{"formula": "germanium-doped cubic BN (space group F-43m), 6.25% N-site substitution, 5.3×10²¹ cm⁻³", "case": "periodically repeated neutral impurity with -43m point symmetry, at the pure host's r2SCAN lattice constants, SOC not included", "xc": "TASK on r2SCAN geometries", "remark": "not checked against measurements; another form is close in energy, and other methods may prefer it; its carriers are neither clearly free nor bound; the valence band edge is ill-defined", "computed band centre of the minority-spin Ge p impurity band in the band gap above the VBM [eV]": 2.01, "computed E − EV at the bottom of the minority-spin Ge p gap level [eV]": 1.59, "computed E_top of the minority-spin Ge p gap level − E_VBM [eV]": 2.52, "occupation of the Ge p level in the gap, minority spin [%]": 69, "localisation on Ge of the minority-spin Ge p defect level in the gap [%]": 36}